Task: estimate the a collision-limit estimate on PBE0-D3(BJ) result for the gas-phase reaction InH3(NHMe2) → InH3 + HNMe2 (remark: not checked against measurements).
Answer: log10 of the upper limit to the high-pressure-limit rate constant (s⁻¹) at 200 °C 7.5, log10 of the upper limit to the high-pressure-limit rate constant (s⁻¹) at 300 °C 9.1 and log10 of the upper limit to the high-pressure-limit rate constant (s⁻¹) at 400 °C 10.2

Task: estimate the a collision-limit estimate on ωB97M(2)//PBE0-D3(BJ) result for the gas-phase reaction [Al(OSiMe3)3]2 → 2 Al(OSiMe3)3 (remark: not checked against measurements).
Answer: log10 of the upper limit to the high-pressure-limit rate constant (s⁻¹) at 200 °C -9.8, log10 of the upper limit to the high-pressure-limit rate constant (s⁻¹) at 300 °C -4.2 and log10 of the upper limit to the high-pressure-limit rate constant (s⁻¹) at 400 °C -0.3

Q: What does a collision-limit estimate on r2SCAN-D4//PBE0-D3(BJ) give for the gas-phase reaction Mn(dmae)2 → Mn(dmae) + dmae (dmae: 2-dimethylaminoethoxo) (remark: not checked against measurements; the functionals disagree widely)?
A: The log10 of the upper limit to the high-pressure-limit rate constant (s⁻¹) at 200 °C is -21.6, the log10 of the upper limit to the high-pressure-limit rate constant (s⁻¹) at 300 °C is -14.2 and the log10 of the upper limit to the high-pressure-limit rate constant (s⁻¹) at 400 °C is -8.9.

Task: estimate the a collision-limit estimate on ωB97M-V//PBE0-D3(BJ) result for the gas-phase reaction BCl2(acac) → BCl(acac) + Cl (acac: acetylacetonato) (remark: not checked against measurements).
Answer: log10 of the upper limit to the high-pressure-limit rate constant (s⁻¹) at 200 °C -19.3, log10 of the upper limit to the high-pressure-limit rate constant (s⁻¹) at 300 °C -12.9 and log10 of the upper limit to the high-pressure-limit rate constant (s⁻¹) at 400 °C -8.4

Q: What does a collision-limit estimate on ωB97M(2)//PBE0-D3(BJ) give for the gas-phase reaction ZnMe(OiPr) → Zn(OiPr) + Me (remark: not checked against measurements)?
A: The log10 of the upper limit to the high-pressure-limit rate constant (s⁻¹) at 200 °C is -17.6, the log10 of the upper limit to the high-pressure-limit rate constant (s⁻¹) at 300 °C is -11.4 and the log10 of the upper limit to the high-pressure-limit rate constant (s⁻¹) at 400 °C is -7.0.

Task: estimate the a collision-limit estimate on CCSD(T)//PBE0-D3(BJ) result for the gas-phase reaction AlEt2 → AlEt + Et (remark: not checked against measurements).
Answer: log10 of the upper limit to the high-pressure-limit rate constant (s⁻¹) at 200 °C 1.6, log10 of the upper limit to the high-pressure-limit rate constant (s⁻¹) at 300 °C 4.7 and log10 of the upper limit to the high-pressure-limit rate constant (s⁻¹) at 400 °C 6.9

Task: estimate the a collision-limit estimate on CCSD(T)//PBE0-D3(BJ) result for the gas-phase reaction GaF3(NMe3) → GaF3 + NMe3 (remark: not checked against measurements).
Answer: log10 of the upper limit to the high-pressure-limit rate constant (s⁻¹) at 200 °C -2.5, log10 of the upper limit to the high-pressure-limit rate constant (s⁻¹) at 300 °C 1.1 and log10 of the upper limit to the high-pressure-limit rate constant (s⁻¹) at 400 °C 3.6

Task: estimate the a collision-limit estimate on ωB97M-V//PBE0-D3(BJ) result for the gas-phase reaction ZrCp2Cl2 → ZrCpCl2 + Cp (remark: not checked against measurements).
Answer: log10 of the upper limit to the high-pressure-limit rate constant (s⁻¹) at 200 °C -19.6, log10 of the upper limit to the high-pressure-limit rate constant (s⁻¹) at 300 °C -12.6 and log10 of the upper limit to the high-pressure-limit rate constant (s⁻¹) at 400 °C -7.7

Q: What does a collision-limit estimate on ωB97M-V//PBE0-D3(BJ) give for the gas-phase reaction NbI4 → NbI3 + I (remark: not checked against measurements; unsure, as CCSD(T) disagrees)?
A: The log10 of the upper limit to the high-pressure-limit rate constant (s⁻¹) at 200 °C is -9.7, the log10 of the upper limit to the high-pressure-limit rate constant (s⁻¹) at 300 °C is -4.9 and the log10 of the upper limit to the high-pressure-limit rate constant (s⁻¹) at 400 °C is -1.5.

Q: What does a collision-limit estimate on r2SCAN-D4//PBE0-D3(BJ) give for the gas-phase reaction Ag(acnac) → Ag + acnac (acnac: 4-methylamino-3-penten-2-onato) (remark: not checked against measurements)?
A: The log10 of the upper limit to the high-pressure-limit rate constant (s⁻¹) at 200 °C is -6.0, the log10 of the upper limit to the high-pressure-limit rate constant (s⁻¹) at 300 °C is -2.0 and the log10 of the upper limit to the high-pressure-limit rate constant (s⁻¹) at 400 °C is 0.8.

Q: What does a collision-limit estimate on r2SCAN-D4//PBE0-D3(BJ) give for the gas-phase reaction ScCl3(NH2Me) → ScCl3 + MeNH2 (remark: not checked against measurements)?
A: The log10 of the upper limit to the high-pressure-limit rate constant (s⁻¹) at 200 °C is -0.4, the log10 of the upper limit to the high-pressure-limit rate constant (s⁻¹) at 300 °C is 2.8 and the log10 of the upper limit to the high-pressure-limit rate constant (s⁻¹) at 400 °C is 5.0.

Task: estimate the a collision-limit estimate on CCSD(T)//PBE0-D3(BJ) result for the gas-phase reaction Hf(OMe)4(NMe3) → Hf(OMe)4 + NMe3 (remark: not checked against measurements).
Answer: log10 of the upper limit to the high-pressure-limit rate constant (s⁻¹) at 200 °C 9.8, log10 of the upper limit to the high-pressure-limit rate constant (s⁻¹) at 300 °C 11.3 and log10 of the upper limit to the high-pressure-limit rate constant (s⁻¹) at 400 °C 12.3